r²SCAN gives TaTi₃C₂Ge₂ (No. 25) an atomic volume of 14.3 Å³/atom.

PET-OMAD-S (machine-learned potential) gives In₂AlBN₄ (No. 160) an atomic volume of 11.8 Å³/atom.

GGA-PBEsol gives CoAu₃Ni₃ (No. 44) an E_form of 0.12 eV/atom.

In experiments on unstrained SrTaNO2 (perovskite, I4/mcm), the optical gap is 2.1 eV (powder, 298 K, diffuse reflectance onset). CAM-B3LYP predicts that SrTaNO₂ (No. 46) (-4.5% isotropic strain within the (001) plane) has a calculated Eg (direct) of 4.559 eV.

GGA-PBEsol gives Zr₆FeBi₂ (No. 189) a N(E) within ~0.2 eV of EF of 1.014 states/eV per atom, a modulus of rigidity (Hill average) of 58.99 GPa, a polycrystalline Young's modulus (Hill) of 151.0 GPa, an elastic stiffness c11 of 188.8 GPa, an elastic stiffness c12 of 89.59 GPa and an elastic stiffness c13 of 73.35 GPa.

r²SCAN gives Sr2SnMg2Se5 (I4mm) a me* of 0.19 m_0.

LDA predicts that Sr₂CoBiO₆ (No. 87) has a magnetic moment per atom of 0.12 μ_B/atom.

PET-OMAD-S (machine-learned potential) gives Na₂AgP (No. 63) an E_form of -0.33 eV/atom.